First-principles data

Pt7Cu2 (P-31m) by HISS => near-Fermi-level density of states (DOS, window half-width ≈ 0.4 eV) 0.584 states/eV per atom
SrAl (Cmcm, #63), V_Al⁰ (4-fold site), 32-atom cell, Al-rich growth conditions by DFT-PBEsol => defect formation enthalpy ΔHf 1.20 eV
PtSi3As2 (P1), Pd substituting for Pt (site 2 of 2), 1 in 6 by TASK => calculated widest gap in the density of states around EF 0.619 eV, calculated HOMO-LUMO gap 0.619 eV
rock-salt GaN (Fm-3m), Eu substituting for Ga, 1 in 27 by DFT-HSE06 (remark: doubtful) => calculated widest gap in the density of states around EF 2.072 eV; vs experiment: undoped GaN (hexagonal, P63mc): band gap 3.4 eV